DFT results

At the PET-OMat-S (machine-learned potential) level, Ga2NP (P3m1, no. 156) shows a ΔHf of -0.2 eV per atom.
At the RPBE level, ordered Si0.5Ge0.5 (P63/mmc, no. 194) (remark: doubtful: it includes the strain energy of another functional's geometry) shows a ΔHf of 0.4 eV per atom.